Calculated properties

Within r²SCAN, Pb<sub>2</sub>ZrTiO<sub>6</sub> [Pm, monoclinic] (remark: doubtful: the cell and its end members may not have kept one structure) is found to have an energy of mixing from PbTiO3 and PbZrO3 in the P21/m structure of 41.80 meV/atom.